Calculations on In<sub>4</sub>O<sub>6</sub>F (space group P-43m) with r2SCAN+rVV10 yield a plasma frequency along a of 2.25 eV, a plasma frequency along b of 2.25 eV, a plasma frequency along c of 2.25 eV and a highest plasma frequency of any direction of 2.25 eV. With DFT-r2SCAN, we obtain for BaRe<sub>4</sub>B<sub>4</sub> (space group P4<sub>2</sub>/n) a density of 12.64 g/cm³, an energy above competing phases of 192 meV/atom, a cohesive energy of 6.46 eV/atom and a states at Fermi level of 0.49 per eV per atom. Calculations on Al<sub>3</sub>Ti<sub>4</sub>Ta<sub>2</sub>NbO<sub>20</sub> (space group C2/m) with DFT-r2SCAN yield a formation energy of -3.22 eV per atom. With r2SCAN+rVV10, we obtain for Ag2HgSiTeS3 (space group Cm) a volume of 23.7 Å³ per atom. Calculations on Th2S3 (space group Pnma) with DFT (LDA) yield a reflectance at 58.4 nm by TDDFT of 7.4 %, a reflectance at 30.4 nm by TDDFT of 1.14 %, a depth of absorption at 58.4 nm by TDDFT of 10.8 nm and a depth of absorption at 30.4 nm by TDDFT of 32.5 nm. With DFT-r2SCAN, we obtain for Zr6Al3BC7 (space group R3m) a volume of 12.8 Å³ per atom. Calculations on NaB<sub>12</sub> (space group I-42m) with DFT-r2SCAN yield a shear modulus of 118 GPa and a Young's modulus of 296 GPa. Calculations on V<sub>2</sub>CH<sub>2</sub> (space group P-3m1) with DFT-r2SCAN yield a resistivity at 300 K of a square wire 8 nm wide in r2SCAN of 18.2 μΩ cm.